Computed values

Formula; Space group; Case; Theory; Remark; Result
AgCo4; I4/m; +3% biaxial strain in the (001) plane, other dimensions held; GGA-PBEsol; -; "average DOS within approximately ±0.2 eV of the Fermi level 1.041 states/eV per atom; spin polarisation of the electronic states near the Fermi level -69.52 %; max. atomic spin moment ms 1.702 μB; magnetocrystalline anisotropy energy E_MCA (positive favors an easy axis) 0.037 meV per atom; magnetocrystalline anisotropy energy density (positive for an easy axis) 0.477 MJ/m³; local orbital moment on the most magnetic species 0.091 μB"
orthorhombic Ti3Ga3Al2; Pmmm; -; r²SCAN; -; "average DOS within approximately ±0.2 eV of the Fermi level 0.491 states/eV per atom; polycrystalline shear modulus in the Voigt-Reuss-Hill approximation 80.57 GPa; VRH-averaged elastic modulus E 196.9 GPa; VRH Poisson's ratio 0.222; longitudinal acoustic velocity (polycrystalline average) 6.450 km/s; shear sound speed (polycrystalline) 3.854 km/s"
monoclinic ZrTi2V6; C2/m; at 15 GPa; BLYP; -; average DOS within approximately ±0.2 eV of the Fermi level 1.494 states/eV per atom
orthorhombic Zr3Nb3Ir2; Pmm2; -; LDA; -; average DOS within approximately ±0.2 eV of the Fermi level 0.855 states/eV per atom
PtNi3Si2; P-6m2; -; vdW-DF; -; average DOS within approximately ±0.2 eV of the Fermi level 0.563 states/eV per atom
cubic Nb6FePd; Pm-3; -; HSE; -; average DOS within approximately ±0.2 eV of the Fermi level 0.378 states/eV per atom
trigonal SnHfMoS6; P3m1; at 4 GPa; HISS; -; average DOS within approximately ±0.2 eV of the Fermi level 0.135 states/eV per atom
rhombohedral Fe3Co2Al3; R3m; at 6 GPa; BEEF-vdW; -; "average DOS within approximately ±0.2 eV of the Fermi level 0.625 states/eV per atom; spin polarisation of the electronic states near the Fermi level 28.52 %; max. atomic spin moment ms 2.406 μB"
rhombohedral In4Cd3; R-3m; at 3 GPa; mTASK; doubtful; average DOS within approximately ±0.2 eV of the Fermi level 0.353 states/eV per atom
monoclinic SrMg5Ge2O; Cm; on the lattice of SrMg5Sn2O; LDA; -; average DOS within approximately ±0.2 eV of the Fermi level 0.332 states/eV per atom
trigonal Nb2Ru; P-3m1; -; PBEsol+SOC; -; average DOS within approximately ±0.2 eV of the Fermi level 0.488 states/eV per atom
HfN; P63/mmc; -2.25% uniaxial strain along [0001]; GW (G0W0 from PBE); -; average DOS within approximately ±0.2 eV of the Fermi level 0.213 states/eV per atom
triclinic Zr6RuC; P-1; on the lattice of Zr6RuO; GGA-PBEsol; -; average DOS within approximately ±0.2 eV of the Fermi level 0.794 states/eV per atom
trigonal Nb2SSe3; P3m1; -; r²SCAN+D3(BJ); -; "average DOS within approximately ±0.2 eV of the Fermi level 0.920 states/eV per atom; polycrystalline shear modulus in the Voigt-Reuss-Hill approximation 22.99 GPa; VRH-averaged elastic modulus E 59.66 GPa; elastic stiffness c11 159.9 GPa; elastic stiffness c12 56.43 GPa; elastic stiffness c13 10.05 GPa"
trigonal Ag3CuAl6; P3m1; -; rMS-RPBEl; -; average DOS within approximately ±0.2 eV of the Fermi level 0.277 states/eV per atom
hexagonal Nb2SiC; P6_3/mmc; -; LAK; -; average DOS within approximately ±0.2 eV of the Fermi level 0.306 states/eV per atom